Simulation summary

DFT-r2SCAN run on intergranular diffusion of C along the Σ9 (221)[1-10] symmetric tilt boundary in fcc Ag (remark: this method missed its lab check) finished: segregation energy relative to the most stable site in bulk Ag (negative = favourable) = -0.31 eV